GGA-PBEsol gives the AlIn2As3(10-10) surface [P-3m1, trigonal] (t_film = 13.6 Å) a surface formation energy of 0.7 J/m².

HSE predicts that Ir2Ba4O9 [P-3m1, trigonal] has a D(E) averaged from about 0.4 eV below to about 0.4 eV above E_F of 0.167 states/eV per atom, a near-E_F spin polarization of -100 % and a maximum spin magnetic moment on a single atom of 0.989 μB.

r²SCAN+SOC predicts that a neutral nitrogen interstitial defect (N_{i}) in Ag4Pt3 [R3, rhombohedral] (28-atom supercell) has a D(E) averaged from about 0.4 eV below to about 0.4 eV above E_F of 0.476 states/eV per atom.

PBEsol+D3 predicts that AlZnNO [Pca2_1, orthorhombic] has a volume of 11 Å³/atom.